Simulation summary

At the RPBE level, the (100) surface of R-Nb2O5 (space group C2/m) (19.3 Å film) shows an ionization potential of 5.39 eV. When Nb2O5 (phase not stated) is measured, the ionisation energy is 7.79 eV.
According to r²SCAN, triclinic TiMoWSnS<sub>8</sub> (space group P-1) has an energy of formation of -0.78 eV per atom.
According to GGA-PBE, the (110) surface of orthorhombic TiNbSi<sub>4</sub> (space group F222) (8.3 Å slab) has a work function of 4.18 eV.
At the HSE06@PBE level, a phosphorus dopant on an oxygen site (site 1 of 8) in triclinic silica (space group P1) (1 out of 16) shows a theoretical gap between filled and empty levels of 2.824 eV, a net spin moment of the cell of 1 μB and a largest spin moment on one atom of 0.312 μB.
According to GGA-PBEsol, MgCdZn6O8 (space group Cm) has a lattice constant a of 10.54 Å, a lattice constant b of 6.554 Å, a lattice constant c of 7.735 Å and a β of the conventional cell of 132.7 °.
At the GGA-PBEsol level, a neutral beryllium-on-selenium antisite defect in B3 beryllium selenide (54-atom host supercell) shows a net spin moment of the cell of 2 μB and a largest spin moment on one atom of 0.156 μB.
At the DFT-LDA level, a slab cut parallel to the (110) plane of hafnium carbide (≈14 Å thick, Hf → Ta substitution at the outermost Hf sites) shows a theoretical band gap of 0.00 eV.
At the GGA-PBE level, Ge3Si (space group P63mc) shows a lattice constant a of 4.014 Å and a lattice constant c of 13.15 Å.
According to AM05, a zirconium dopant on a hafnium site in rhombohedral HfNbCN (space group R3m) (25% Zr substitution) has a density of states within about 0.4 eV of the Fermi level of 0.330 states/eV per atom.
According to GGA-PBEsol, Cs3SnPb2Br9 (space group P-3m1) (remark: doubtful: the cell and its end members may not have kept one structure) has an energy of mixing from CsPbBr3 and CsSnBr3 in the Pm-3m structure of 0.782 meV/atom.
At the LDA (VWN) level, orthorhombic MoWO<sub>6</sub> (space group Amm2) (remark: doubtful: it includes the strain energy of another functional's geometry) shows an energy of mixing from WO3 and MoO3 in the Cmcm structure of 0.947 meV/atom.
According to GGA-PBE, a neutral Hf vacancy (site 2 of 3) in Hf2CN (space group C2/m) (24-atom cell, from the pure elements) has a defect formation energy of 5.98 eV.
At the PET-OMat-S (machine-learned potential) level, the (010) surface of monoclinic PdNiSi<sub>2</sub> (space group P2<sub>1</sub>/m) (5.1 Å slab) shows a surface energy of 1.35 J/m².
According to r²SCAN, a neutral cadmium vacancy defect (site 1 of 2) in rhombohedral Cd<sub>3</sub>MgSe<sub>4</sub> (space group R-3m) (32 atoms per supercell, pure elements as reference) has a defect formation energy of 2.89 eV.
According to SevenNet-l3i5 (machine-learned potential), a carbon dopant on a nitrogen site in cubic indium nitride (space group F-43m) (1 out of 16) has a substitution energy of 2.21 eV.
At the r²SCAN level, the (010) facet of ordered PbS0.25Se0.25Te0.5 (space group C2/m, monoclinic) (thickness t = 11.0 Å) (remark: doubtful: it includes the strain energy of another functional's geometry) shows a surface energy of 0.44 J/m².
At the GGA-PBE level, VNiSi (space group F-43m) shows a lattice constant a of 5.482 Å, a density of 5.554 g/cm³, a mean distance to the nearest neighbour of 2.374 Å and a shortest distance between two atoms of 2.374 Å.
At the PBE+D3(BJ) level, a neutral sodium vacancy defect in cubic NaLi<sub>3</sub>H<sub>4</sub> (space group Pm-3m) (32-atom host supercell) (remark: doubtful) shows a net spin moment of the cell of 0.000 μB and a largest spin moment on one atom of 0.000 μB.
According to GGA-PBE, a neutral tungsten-on-molybdenum antisite defect in hexagonal W<sub>2</sub>MoC<sub>3</sub> (space group P-6m2) (24-atom host supercell) has a density of states within about 0.4 eV of the Fermi level of 0.175 states/eV per atom.
At the PET-OMat-S (machine-learned potential) level, the (010) surface of orthorhombic VWSi<sub>4</sub> (space group Cmmm) (7.8 Å slab) shows a surface energy of 2.20 J/m².
According to r²SCAN, monoclinic Si<sub>2</sub>GeO<sub>6</sub> (space group C2) has a volume of 12.9 Å³ per atom.
According to GGA-PBE, a silicon dopant on an aluminum site in a sheet of AlBP<sub>2</sub> (1 out of 8) has an ionization potential of 3.74 eV.
According to GGA-PBE, the (001) surface of fcc gold (6.1 Å slab) has a density of states within about 0.2 eV of the Fermi level of 0.317 states/eV per atom.
At the DFT-LDA level, the (11-20) surface of rhombohedral YSc<sub>2</sub>AlN<sub>4</sub> (space group R3m) (6.4 Å slab) (remark: doubtful: it includes the strain energy of another functional's geometry) shows a surface energy of 2.36 J/m².
According to HSE, orthorhombic YAl<sub>3</sub>N<sub>4</sub> (space group Cmmm) has a theoretical band gap of 2.92 eV.
According to GGA-PBEsol, the (11-20) surface of trigonal Cd<sub>2</sub>SeTe (space group P3m1) (4.4 Å slab) has an electron affinity of 3.45 eV.
At the GGA-PBEsol level, the (11-20) surface of hexagonal CoCu (space group P-6m2) (4.9 Å slab) shows a net moment of 0.87 μB per atom.
According to SevenNet-l3i5 (machine-learned potential), the (110) surface of orthorhombic Co<sub>2</sub>NiSi<sub>6</sub> (space group Immm) (9.2 Å slab) has a surface energy of 1.27 J/m².
According to GGA-PBEsol, a neutral nickel-on-palladium antisite defect in tetragonal FePdNi<sub>2</sub> (space group P4/mmm) (32-atom host supercell) has a density of states within about 0.4 eV of the Fermi level of 0.869 states/eV per atom, a spin polarisation near the Fermi level of -61.45 %, a net spin moment of the cell of 38.09 μB and a largest spin moment on one atom of 3.050 μB.
At the GGA-PBEsol level, a gadolinium dopant on a lanthanum site in orthorhombic LaMnSi<sub>2</sub> (space group Cmcm) (-1% biaxial strain in the (010) plane, 1/8 doping) shows a lattice constant a of 4.066 Å, a lattice constant b of 17.57 Å, a lattice constant c of 3.952 Å, a mean distance from the doped site to its 14 nearest neighbours of 3.136 Å and a change in volume per atom of -0.569 %.
According to GGA-PBE, the (001) surface of germanium-I (H-terminated 10.1 Å slab) has a surface energy relative to the bulk and H2 molecules of 0.607 J/m².
According to TPSS, Lu2TaNbO8 (space group P2) has a mean electron mass of 4.23 electron masses.